DFT results

Q: What does HSE06 give for a slab cut parallel to the (110) plane of RaTe (t ≈ 13 Å, outermost Ra atoms replaced with Ba)?
A: The computed Eg (direct) is 1.987 eV.

Task: estimate the HSE06 result for Gd2S3-type O₃Y₂.
Answer: lattice constant a 5.951 Å, lattice parameter b 3.304 Å, lattice parameter c 12.93 Å, ρ 5.899 g/cm^3, nearest-neighbor distance averaged over all atoms 2.257 Å and average distance from Y to its 7 nearest neighbors 2.363 Å
Experiment gives O3Y2 (Ia-3) a density of 5.033 g/cm³ (theoretical (fully dense) density).

Task: estimate the PBEsol result for Pd₆ScSn₂(10-10) surface (P-62m) (t_film = 12.9 Å).
Answer: E_vac − EF 4.74 eV

Task: estimate the r2SCAN result for a neutral Zn vacancy (site 4 of 4) in Ta3MoZn8 (P3m1) (36-atom cell, from the pure elements).
Answer: defect formation energy 1.95 eV

Q: What does r2SCAN give for neutral antisite In on the Pd sublattice in In₆Pd (P4/mmm) (Pd-rich case, periodic cell with 28 atoms) (remark: doubtful)?
A: The defect formation energy is 1.67 eV.

Q: What does HSE06 give for F₆NaRh(001) surface (Fm-3m) (t_film = 4.2 Å)?
A: The ionization potential (IP) is 9.39 eV.

Q: What does r2SCAN+SOC give for NbPd₂ (Immm)?
A: The N(E) within ~0.4 eV of EF is 0.612 states/eV per atom.

Task: estimate the BLYP result for MgSc2N (P63/mmc) (remark: doubtful: it includes the strain energy of another functional's geometry).
Answer: ΔHf -0.96 eV atom⁻¹